Computed values

We ran AM05 on MnCo₂Pd (space group P4mm) (at 9 GPa) and found that its calculated band gap Eg is 0.0 eV.
When ordered In₀.₂₅Ga₀.₂₅Al₀.₅Sb₀.₂₅As₀.₇₅ (space group Cm) is calculated with GGA-PBEsol, the bulk modulus B0 is 62 GPa.
When K2Li2STe (space group P4mm) is calculated with GGA-PBEsol, the volume per atom is 25 A^3/atom.
We ran HSE06 on Mn3ZnS2Te2 (space group Pm) (+3.6% shear strain between [001] and [010]) and found that its net magnetization is 0.0 μB/atom.